Calculated properties

formula  system  functional  remark  cation–anion polar displacement along the film normal in cation plane 1 [Å]  cation–anion polar displacement along the film normal in cation plane 2 [Å]  cation–anion polar displacement along the film normal in cation plane 3 [Å]  cation–anion polar displacement along the film normal in cation plane 4 [Å]  cation–anion polar displacement along the film normal in cation plane 5 [Å]  cation–anion polar displacement along the film normal in cation plane 6 [Å]
short-circuited Rh(111)/wurtzite AlN(0001)/Rh(111) capacitor  tFE = 8 cation layers, Rh (fcc) strained to the FE, abrupt interfaces, single domain, P pointing toward higher layer numbers  r²SCAN+rVV10  not checked against measurements  0.54  0.58  0.59  0.59  0.59  0.59